DFT results

At the SCAN0 level, copper metasilicate (Pmma) (remark: not the ground state) shows a calculated HOMO-LUMO energy gap ΔEHL of 5.671 eV and a highest spin magnetic moment among all atomic sites of 0.795 μ_B. At the PBEsol level, a film, in (101) orientation, of NbPd (about 9 Å thick ({111} on the underlying cubic axes), with Ta for the outermost Nb) shows a density of states N(E) averaged over approximately EF ± 0.2 eV of 0.938 states/eV per atom. At the AM05 level, Y_W in ditungsten boride (I4/mcm) (1 in 16) (remark: doubtful: it includes the strain energy of another functional's geometry) shows a substitutional energy of 1.94 eV. At the optB88-vdW level, a film, in (100) orientation, of VRhAs (about 12 Å thick, with Bi for the outermost As) (remark: doubtful) shows a magnetic moment per atom of 0.10 Bohr magnetons per atom.